DFT results

formula; space group; system; functional; remark; result
AlB2P2As; Cm; biaxially strained by +3% in the ordered crystal's own (10-10) plane; DFT (r2SCAN); -; DOS near E_F (about ±0.4 eV) 0.244 states/eV per atom
Nb2CAs MAX phase; P6_3/mmc; As_i (q = 0) center, 32 atoms per supercell; DFT (PBEsol); -; DOS near E_F (about ±0.4 eV) 0.387 states/eV per atom
Ti6V3WSi6; P312; -; DFT (r2SCAN); doubtful: the average over energy may be far from the value at the Fermi level itself, and can even change the other way; DOS near E_F (about ±0.4 eV) 0.626 states/eV per atom
pyrite-type platinum diantimonide; Pa-3; Ir_Pt center, 1/8 substitution; DFT (r2SCAN); -; DOS near E_F (about ±0.4 eV) 0.199 states/eV per atom
PtCu2; Immm; Ni_Pt center, 20% Ni doping; DFT (PBEsol); -; DOS near E_F (about ±0.4 eV) 0.562 states/eV per atom
LiPtIn2; Fm-3m; -; DFT (PBE); -; DOS near E_F (about ±0.4 eV) 0.261 states/eV per atom
HfNbAlC; P-3m1; V_Al (q = 0) center, 32 atoms per supercell; DFT (r2SCAN); -; DOS near E_F (about ±0.4 eV) 0.412 states/eV per atom
Fe3P (triiron phosphide); I-4; V_Fe (q = 0) center (next to 10 Fe and 4 P), 32 atoms per supercell; DFT (PBEsol); -; "DOS near E_F (about ±0.4 eV) 0.997 states/eV per atom; spin polarization near the Fermi level -21.92 %; total magnetization of the cell 39.67 μB; maximum spin magnetic moment on a single atom 2.178 μB"
Si9C; R3m; neutral Si vacancy (site 8 of 9), 40-atom cell; DFT (PBEsol); -; DOS near E_F (about ±0.4 eV) 0.167 states/eV per atom
R8 germanium; R-3; -; RPBE; -; DOS near E_F (about ±0.4 eV) 0.135 states/eV per atom
VRu2Fe; Fm-3m; -; DFT (r2SCAN); -; "DOS near E_F (about ±0.4 eV) 0.524 states/eV per atom; spin polarization near the Fermi level -18.72 %; maximum spin magnetic moment on a single atom 3.301 μB"
Tl2CrMnCl6; P4/mmm; -; DFT (PBEsol); -; "DOS near E_F (about ±0.4 eV) 0.119 states/eV per atom; spin polarization near the Fermi level 64.19 %; maximum spin magnetic moment on a single atom 4.340 μB"
AlB2-type zirconium diboride; P6/mmm; B_i (q = 0) center, 24 atoms per supercell; DFT (PBEsol); -; DOS near E_F (about ±0.4 eV) 0.155 states/eV per atom
CoNi3Si8; Cmmm; Fe substituting for Ni (site 1 of 2), 1 in 6; DFT (PBEsol); -; DOS near E_F (about ±0.4 eV) 0.203 states/eV per atom
Pd2Si (palladium silicide); P31m; Si_Pd (q = 0) center (4-fold site), 27 atoms per supercell; DFT (LDA); -; DOS near E_F (about ±0.4 eV) 0.233 states/eV per atom
Ni6GaSi; P4/mmm; -; DFT (PBEsol); doubtful; "DOS near E_F (about ±0.4 eV) 0.730 states/eV per atom; spin polarization near the Fermi level -16.77 %"